[HSE06 ΔSCF on HSE06+D3(BJ) geometries] a-HfO2/ML-WSe2, W atom (bonded to 1 H at 2.03 Å and 5 Se at 2.49 to 2.53 Å; bonded to the added H; 3.1 Å into the monolayer WSe2 from the other interface) at a Se vacancy with added 2 H (charge +2; 1.3 Å into the monolayer WSe2 from the interface) in a stack (remark: atoms' shifts narrowly missed their lab check; one small model of the interface): ΔBE W 4f vs. the mean reference line in pristine monolayer WSe2 = 0.74 eV